Calculated properties

a-InGaO (In:Ga = 2:1), In atom (with a share of the trapped electrons; neighbours O at 2.07, 2.13, 2.17 and 2.34 Å; nearest metal Ga at 2.88 Å; 1.51 Å from the defect) at an O vacancy (charge 0; the missing O was bonded to 2 In and 1 Ga; nearest metals In at 1.5 Å, In at 1.8 Å, Ga at 1.9 Å, Ga at 3.5 Å and In at 3.6 Å) by LAK on r²SCAN geometries (remark: such values missed their lab check, which had only other elements; a learned potential made the glass; the sign means little, as η is near 1) → ¹¹⁵In quadrupolar coupling constant C_Q -198 MHz, electric-field-gradient (EFG) asymmetry η 0.94
amorphous In2O3, In atom (bonded to 5 O at 2.08 to 2.24 Å) (the higher in coupling of 2 such), defect-free, quenched sample 3 by r²SCAN with semicore states (remark: such values missed their lab check, which had only other elements; a learned potential made the glass) → ¹¹⁵In quadrupolar coupling constant C_Q 147 MHz
amorphous multicomponent oxide with In, Ga and Zn cations in a mole ratio of 2:1:1, In atom (with a share of the trapped electrons; neighbours O at 2.12, 2.25, 2.26 and 2.30 Å; nearest metal Zn at 2.90 Å; 2.6 Å from the defect) at interstitial H (charge -1; as a hydroxyl; nearest metals In at 2.6 Å, Zn at 2.6 Å, In at 2.6 Å, In at 2.6 Å and Zn at 2.7 Å) by LAK on r²SCAN geometries (remark: such values missed their lab check, which had only other elements; a learned potential made the glass; it may ionize in a larger cell; metals trap two of the electrons, and in HSE06 such forms are almost never as stable as charge +1) → ¹¹⁵In quadrupolar coupling constant C_Q -157 MHz, electric-field-gradient (EFG) asymmetry η 0.77
low-density amorphous InGaZnO₄ (5.24 g/cm³), In atom (bonded to 6 O; 2.72 Å from the defect) at an O vacancy holding two H (charge +2; as one H on metal and a hydroxyl; the missing O was bonded to 2 In and 1 Ga; nearest metals Ga at 1.8 Å, In at 2.3 Å, In at 2.4 Å, Ga at 3.2 Å and In at 3.4 Å) by HSE06 on r²SCAN geometries (remark: such values missed their lab check, which had only other elements; a learned potential made the glass) → ¹¹⁵In quadrupolar coupling constant C_Q -286 MHz
a-InZnO (In:Zn = 1:1), In atom (bonded to 6 O; 2.66 Å from the defect) at interstitial H (charge -1; as a hydroxyl; nearest metals Zn at 2.0 Å, In at 2.4 Å, In at 2.7 Å, In at 2.7 Å and In at 3.0 Å) by LAK on r²SCAN geometries (remark: such values missed their lab check, which had only other elements; a learned potential made the glass; metals trap two of the electrons, and in HSE06 such forms are almost never as stable as charge +1) → ¹¹⁵In quadrupolar coupling constant C_Q -185 MHz
amorphous multicomponent oxide with In, Ga and Zn cations in a mole ratio of 1:2:1, In atom (bonded to 5 O; 3.75 Å from the defect) at an O vacancy (charge +2; the missing O was bonded to 1 In and 2 Ga; nearest metals In at 1.8 Å, Ga at 1.9 Å, Ga at 2.2 Å, Ga at 3.5 Å and Zn at 3.7 Å) by HSE06 on r²SCAN geometries (remark: such values missed their lab check, which had only other elements; a learned potential made the glass; includes a lasting rearrangement of the glass) → ¹¹⁵In quadrupolar coupling constant C_Q -188 MHz
amorphous multicomponent oxide with In, Ga and Zn cations in a mole ratio of 4:2:3, In atom (bonded to 6 O at 2.12 to 2.25 Å), pristine, quenched model 1 by r²SCAN with semicore states (remark: such values missed their lab check, which had only other elements; a learned potential made the glass) → ¹¹⁵In quadrupolar coupling constant C_Q 185 MHz
amorphous multicomponent oxide with In, Ga and Zn cations in a mole ratio of 10:1:1, In atom (bonded to 5 O; 3.83 Å from the defect) at an O vacancy (charge +2; the missing O was bonded to 2 In and 1 Ga; nearest metals In at 2.0 Å, In at 2.2 Å, Ga at 2.3 Å, In at 3.6 Å and Zn at 3.8 Å) by r2SCAN (remark: such values missed their lab check, which had only other elements; a learned potential made the glass; includes a lasting rearrangement of the glass) → ¹¹⁵In quadrupolar coupling constant C_Q 182 MHz, electric-field-gradient (EFG) asymmetry η 0.42